Compound; Symmetry; System; Theory; Remark; Result
Nb₂TiMoC₄; No. 119; Hf_{Mo} center, 1 of 4 replaced; hybrid DFT (HSE06); -; average DOS within approximately ±0.4 eV of the Fermi level 0.306 states/eV per atom
BaSr₂RhO₅; No. 71; -; hybrid DFT (HSE06); -; "average DOS within approximately ±0.4 eV of the Fermi level 0.075 states/eV per atom; spin polarisation near the Fermi level -98.48 %; largest atomic spin magnetic moment 0.584 μ_B"
LiScRu2O6; Pmc21; -; DFT (r2SCAN); -; average DOS within approximately ±0.4 eV of the Fermi level 0.641 states/eV per atom
Sc8CN3S3; R-3m; neutral N interstitial, 30-atom cell; MS1; -; average DOS within approximately ±0.4 eV of the Fermi level 0.268 states/eV per atom
AlB2-type MgB2; P6/mmm; Nb substituting for Mg, 1 in 8; DFT (PBEsol); -; average DOS within approximately ±0.4 eV of the Fermi level 0.280 states/eV per atom
V₂Mn₃CoSi₂; No. 160; Pt_{Co} center, 1 of 4 replaced; mBEEF; -; average DOS within approximately ±0.4 eV of the Fermi level 0.508 states/eV per atom
L12 TiPt₃; -; Bi_{Pt} center, 1 of 24 replaced; DFT (PBEsol); -; average DOS within approximately ±0.4 eV of the Fermi level 0.877 states/eV per atom
Sc5Hf3N8; R-3m; F substituting for N (next to 2 Hf and 4 Sc), 1 in 16; DFT (r2SCAN); -; average DOS within approximately ±0.4 eV of the Fermi level 0.236 states/eV per atom
In₄Ga₃As₂Sb₅; No. 1; neutral Sb_{Ga} center (next to 3 As and 3 Sb), 28 atoms per supercell; hybrid DFT (HSE06); -; average DOS within approximately ±0.4 eV of the Fermi level 0.424 states/eV per atom
ScNi₂Si; No. 194; neutral V_{Ni} center, 32 atoms per supercell; AM05; -; average DOS within approximately ±0.4 eV of the Fermi level 0.562 states/eV per atom
HfMoGe; No. 157; Sc_{Hf} center, 1 of 9 replaced; DFT (PBEsol); -; average DOS within approximately ±0.4 eV of the Fermi level 0.880 states/eV per atom
BaPtBi₃; No. 1; La_{Ba} center, 1 of 6 replaced; DFT (r2SCAN); -; average DOS within approximately ±0.4 eV of the Fermi level 0.468 states/eV per atom
D019 Fe3Ga; P63/mmc; Li substituting for Ga, 1 in 6; DFT (PBEsol); -; "average DOS within approximately ±0.4 eV of the Fermi level 0.898 states/eV per atom; spin polarisation near the Fermi level -1.32 %; total magnetization of the cell 38.15 μ_B; largest atomic spin magnetic moment 2.203 μ_B"
ordered PtS₀.₂₅Se₁.₂₅Te₀.₅; No. 156; As_{Se} center (site 1 of 5), 1 of 15 replaced; r2SCAN+rVV10; -; average DOS within approximately ±0.4 eV of the Fermi level 0.259 states/eV per atom
TaNb₂WS₈; No. 25; -; HSE06+D3(BJ); -; average DOS within approximately ±0.4 eV of the Fermi level 0.367 states/eV per atom
Ni₄AuAl₃; No. 123; Pb_{Al} center (site 1 of 3), 1 of 12 replaced; hybrid DFT (HSE06); -; average DOS within approximately ±0.4 eV of the Fermi level 0.353 states/eV per atom
Hf2S; P63/mmc; Sb substituting for Hf, 1 in 16; r2SCAN+rVV10; -; average DOS within approximately ±0.4 eV of the Fermi level 0.439 states/eV per atom
Rh₂ZnGe; No. 123; -; r2SCAN+rVV10; -; average DOS within approximately ±0.4 eV of the Fermi level 0.385 states/eV per atom
La₃Pt₂Ge₄; No. 12; -; DFT (PBEsol); -; average DOS within approximately ±0.4 eV of the Fermi level 0.523 states/eV per atom
Ta₄Nb₃VC₈; No. 10; -; r2SCAN+D3(BJ); -; average DOS within approximately ±0.4 eV of the Fermi level 0.354 states/eV per atom
Ti₂Fe₂Co₇Au; No. 1; middle impurity pair; DFT (r2SCAN); doubtful; "average DOS within approximately ±0.4 eV of the Fermi level 0.889 states/eV per atom; spin polarisation near the Fermi level -49.39 %; total magnetization of the cell 31.14 μ_B; largest atomic spin magnetic moment 3.178 μ_B; defect pairing energy (negative when pairing is favourable) -0.651 eV"
MnWN₂; No. 194; -; DFT (r2SCAN); -; "average DOS within approximately ±0.4 eV of the Fermi level 0.419 states/eV per atom; spin polarisation near the Fermi level -5.72 %; largest atomic spin magnetic moment 2.984 μ_B"
NiAgCu₂; No. 123; neutral Ni_{Cu} center, 32 atoms per supercell; BLYP; -; average DOS within approximately ±0.4 eV of the Fermi level 0.758 states/eV per atom
hexagonal NbB₂; -; Ru_{Nb} center, doped with 12.5% ruthenium; DFT (PBEsol); -; average DOS within approximately ±0.4 eV of the Fermi level 0.331 states/eV per atom